Simulation summary

When the (100) surface of YFeSi (space group P4/nmm) (6.0 Å film) is calculated with DFT (PBEsol), the average DOS within approximately ±0.2 eV of the Fermi level is 0.969 states/eV per atom, the spin polarisation near the Fermi level is -28.90 % and the largest atomic spin magnetic moment is 1.358 Bohr magnetons. When Bi substituting for Sn (site 2 of 4) in TaSn4S6Se4 (space group P3m1) (1 in 12) is calculated with MACE-MPA-0 (machine-learned potential) (remark: doubtful: it includes the strain energy of another functional's geometry), the substitution energy is 0.87 eV. We ran r2SCAN+D3(BJ) on a lacunar spinel GaV$_4$Se$_8$(001) slab (space group F$\bar{4}$3m) (15.1 Å thick layer) and found that its net spin moment is 0.49 Bohr magnetons per atom. We ran DFT-LDA on a neutral aluminum-site vacancy (V$_{\mathrm{Al}}$) (site 2 of 4) in Al$_4$Ga$_2$P$_3$As$_3$ (space group Pm) (24-atom supercell, referenced to the pure elements) and found that its formation enthalpy is 4.03 eV. We ran r2SCAN+D3(BJ)+SOC on RhSbS$_3$ (space group P2$_1$/m) (remark: doubtful: the gap is so narrow that the bands may be crossed or inverted) and found that its computed bandgap is 0.08 eV. We ran AM05 on Ti6Ga2As (space group P-62m) and found that its average DOS within approximately ±0.2 eV of the Fermi level is 0.812 states/eV per atom. When Al$_8$Pd$_2$Ce (space group C2/m) is calculated with DFT (PBEsol), the formation energy per atom is -0.53 eV atom⁻¹. When a V$_3$SrO$_8$(110) slab (space group C2/m) (9.3 Å thick layer) is calculated with HSE06 hybrid DFT, the net spin moment is 0.08 Bohr magnetons per atom. When Hg2Zn3Se2STe2 (space group Cm) is calculated with HSE06 hybrid DFT, the computed bandgap is 0.86 eV. When fluorine incorporated on the nitrogen sublattice (F$_{\mathrm{N}}$) (next to 2 Hf, 3 Nb and 1 Zr) in Nb$_2$ZrHfN$_4$ (space group C2/m) (F doping level: 12.5%) is calculated with DFT-LDA, the average DOS within approximately ±0.4 eV of the Fermi level is 0.331 states/eV per atom. When AlPtCa (space group Pbcm) is calculated with r2SCAN meta-GGA, the lattice parameter along the a axis is 5.860 angstrom, the b is 7.517 angstrom and the cell parameter along the c axis is 5.664 angstrom. When a Ga$_4$InAsSb$_4$(11$\bar{2}$0) slab (space group R3m) (4.3 Å thick layer) is calculated with BEEF-vdW (remark: doubtful: it includes the strain energy of another functional's geometry), the γ$_{surf}$ is 0.34 J/m².